Calculated properties

ordered Hf0.5Zr0.5Ag (110) (P4mm, tetragonal), 9.7 Å slab
functional: PET-OMAD-S (machine-learned potential)
surface energy per unit area: 1.65 J/m²

Sn3Ge4C (11-20) (P3m1, trigonal), 4.0 Å slab
functional: HISS
work function: 4.57 eV

Mg4In2AsPN8 (Pm)
functional: SCAN0
remark: doubtful: it includes the strain energy of another functional's geometry
mixing enthalpy with respect to Pmn21 Mg2InPN4 and Pmn21 Mg2InAsN4: 4.600 meV atom⁻¹

CaRh2B2 (010) (Fddd, orthorhombic), 6.9 Å slab
functional: GGA-PBEsol
work function: 4.25 eV

La3Y5ScGa6 (F222, orthorhombic)
functional: r²SCAN
average DOS within approximately ±0.4 eV of the Fermi level: 0.870 states/eV per atom
mixing enthalpy with respect to I4/mmm LaSc2Ga2 and I4/mmm LaY2Ga2: 5.754 meV atom⁻¹

Hf2Sn2PtSe10, isolated sheet
functional: r²SCAN
cell parameter a: 3.786 angstrom
b: 32.42 angstrom
thickness d from the bottommost to the topmost atom: 3.242 angstrom

Co4As3PS4 (Cm, monoclinic)
functional: PET-OMat-S (machine-learned potential)
bulk modulus B0: 135 GPa

U3As4 (I-43d, cubic), substitutional Nb impurity at the U site, 1/12 substitution
functional: PET-OMat-S (machine-learned potential)
ΔE_sub: 1.19 eV

CoNiPt2 (P-1)
functional: HISS
calculated bandgap energy: 0.00 eV

NiB (110) (I41/amd, tetragonal), 6.2 Å slab
functional: HSEsol
work function: 5.62 eV

ordered In1.5Ga0.5O3 (R-3, rhombohedral), substitutional Zn impurity at the Ga site (site 2 of 2), 1/4 substitution
functional: HSE
remark: doubtful: it includes the strain energy of another functional's geometry
ΔE_sub: 3.80 eV

Rh2In9 (P21/c, monoclinic)
functional: GGA-PBEsol
lowest zone-center optical phonon frequency (negative if imaginary): 23.94 cm⁻¹

CaTi2O4 (Cmcm, orthorhombic), substitutional Al impurity at the Ti site, 1/12 substitution
functional: HSE
average DOS within approximately ±0.4 eV of the Fermi level: 0.149 states/eV per atom

CaPtSi (P21/c, monoclinic)
functional: PET-MAD-S 1.6 (machine-learned potential)
ΔEf: -1.04 eV/atom

ordered Sn0.6Si0.2Ge0.2 (R3m, rhombohedral)
functional: r²SCAN
density: 5.163 g cm⁻³
mean nearest-neighbour distance: 2.604 angstrom
cell parameter a: 4.365 angstrom
length of lattice vector c: 53.42 angstrom
average distance from Ge to its 4 nearest neighbors: 2.631 angstrom
average distance from Si to its 4 nearest neighbors: 2.612 angstrom

HfNbSnS6 (P312)
functional: r2SCAN+D3(BJ)
cell volume per atom: 22.0 Å³ per atom

Sn2Ge3STe4 (Cm, monoclinic)
functional: r²SCAN
directionally averaged hole effective mass (harmonic mean): 0.235 mₑ
median optical transition energy: 2.141 eV

MnNi2 (I41/amd, tetragonal)
functional: HSE
remark: doubtful: it includes the strain energy of another functional's geometry
ΔEf: -0.16 eV/atom

Y2RuPt3Ga4 (P-4m2, tetragonal), neutral Ru vacancy defect, 40-atom simulation cell, with respect to the elemental phases
functional: HSE
remark: doubtful: it includes the strain energy of another functional's geometry
formation energy E_f: 0.54 eV

rock-salt MoC
functional: GGA-PBEsol
average DOS within approximately ±0.4 eV of the Fermi level: 0.600 states/eV per atom

Co5CuAl6 (010) (Cmmm, orthorhombic), 6.1 Å slab
functional: GGA-PBEsol
surface energy per unit area: 2.16 J/m²

AgCu5 (P4/mmm, tetragonal)
functional: MACE-MPA-0 (machine-learned potential)
cell volume per atom: 13.1 Å³ per atom

Mg2Cd4Se5Te (P3m1, trigonal), substitutional Al impurity at the Mg site (next to 3 Se and 1 Te), 1/8 substitution
functional: HSE
calculated widest band gap in the vicinity of the Fermi level: 1.149 eV
calculated energy gap between occupied and unoccupied states: 0.000 eV

Ru3CuAl6 (Amm2, orthorhombic), neutral Al vacancy defect (site 3 of 6), calculated in a cell of 30 atoms
functional: GGA-PBEsol
average DOS within approximately ±0.4 eV of the Fermi level: 0.384 states/eV per atom

YPd5Ga (P4/mmm, tetragonal), substitutional Cd impurity at the Ga site, 1/4 substitution
functional: r2SCAN+SOC
average DOS within approximately ±0.4 eV of the Fermi level: 0.417 states/eV per atom

SrIn8 (I4/mmm), neutral Sr interstitial, 27-atom cell
functional: MS-PBEl
remark: doubtful: the cells may differ in a second way, such as a distortion that only some of them made, so their differences needn't come from the stated change
average DOS within approximately ±0.4 eV of the Fermi level: 0.424 states/eV per atom

Mg2AgF5 (Cmcm, orthorhombic), substitutional O impurity at the F site (site 3 of 3), 1/30 substitution
functional: GGA-PBEsol
calculated widest band gap in the vicinity of the Fermi level: 1.807 eV
calculated energy gap between occupied and unoccupied states: 0.274 eV

MgZnIn (P-6m2, hexagonal)
functional: HSE
remark: doubtful: it includes the strain energy of another functional's geometry
ΔEf: -0.02 eV/atom

Hf7ZrFe2Ni2As4 (Cm, monoclinic)
functional: BEEF-vdW
calculated bandgap energy: 0.00 eV

Zr5TaRu8AlGa (P2/m, monoclinic)
functional: HSE
cell volume per atom: 16.0 Å³ per atom

La4PdAg3 (P4/mmm), (110) surface, 13.2 Å film
functional: HSE
calculated bandgap energy: 0.00 eV

Ta2Si3C5 (Cm, monoclinic)
functional: PET-OMat-S (machine-learned potential)
cell volume per atom: 11.9 Å³ per atom